Computed values

1. PbSrBa₂O₅ in #111: GGA-PBEsol (remark: doubtful: the cell and its end members may not have kept one structure) energy of mixing from Ba3PbO5 and Sr3PbO5 in the P-43m structure 1.881 meV/atom